| formula | space group | system | functional | bulk modulus [GPa] |
|---|---|---|---|---|
| trigonal YbCd<sub>2</sub>P<sub>2</sub> | P-3m1, No. 164 | - | PBEsol | 68 |
| tetragonal Hf<sub>2</sub>Ni<sub>2</sub>GaBi | P-4m2, No. 115 | keeping the Hf<sub>2</sub>Pt<sub>2</sub>GaBi lattice | r2SCAN | 65 |